Simulation summary

[rMS-RPBEl] orthorhombic TiZrGe (Ima2) (remark: doubtful: it includes the strain energy of another functional's geometry): energy of mixing from Zr2Ge and Ti2Ge in the I4/mcm structure = 36.55 meV/atom